Calculated properties

Q: What does a learned potential, which relaxed it where DFT didn't give for CuMnF5 (space group C2/c)?
A: The equilibrium volume predicted by a machine-learned interatomic potential is 12.67 A^3/atom, the formation energy ΔEf predicted by a machine-learned interatomic potential (MLIP) for its own relaxed structure is -2.262 eV atom⁻¹ and the E_hull (ML potential only, no DFT relaxation) is 74 meV per atom.